Ag2MnF6 [C2/m] by LDA → largest spin moment on one atom 2.930 μB